DFT results

formula	space group	method	remark	E_mix (ref. Zn5S4Te and Cd5S4Te, both I-4m2) [meV/atom]
Zn2Cd3S4Te	I-4m2	AM05	doubtful: the pseudopotential, basis or grid may have caused an error	5.375